MnSbO2I in P21/m, on the lattice of CdSbO2I | HSE | theoretical band gap: 2.95 eV
Rb2ScCl5 in P4/mmm | WC (remark: doubtful) | electron band mass: 2.42 m₀
Hf3SSe4Te in P3m1, -0.5% uniaxial strain along [11-20] | rVV10 | electronic DOS in a window of about ±0.2 eV centered on the Fermi energy: 0.202 states/eV per atom | energy relative to the unstrained structure: 0.234 meV per atom | uniaxial stress σ (positive in tension): -0.469 GPa
Mg3ZnS3Te in R3m, on the lattice of Cd3ZnS3Te | HSE (remark: without LO-TO splitting) | highest-frequency Γ mode without LO–TO splitting: 310 cm-1
ZnCdSn3O8 in Cm | HISS | theoretical band gap: 4.18 eV
Li2InI3 in P-4m2, at 4 GPa | DD-RSH-CAM+SOC | theoretical minimum vertical band gap: 3.893 eV
PbSc2RuO6 in R3, +2% biaxial strain in the (0001) plane, other dimensions held | GGA-PBEsol | magnetic moment: 0.20 μ_B/atom
SnPtS3Se in Cm, +2% uniaxial strain along [001] | HSE06+D3(BJ) (remark: without LO-TO splitting) | highest-frequency Γ mode without LO–TO splitting: 345 cm-1